Calculated properties

Within DFT-PBEsol, TaTi (Cmmm) is found to have a volume of 17.1 Å³/atom.
ordered CuS₀.₅Se₀.₅ (P6̄m2) (at 4 GPa) was studied in DFT-r2SCAN, where its volume equals 15.2 Å³/atom.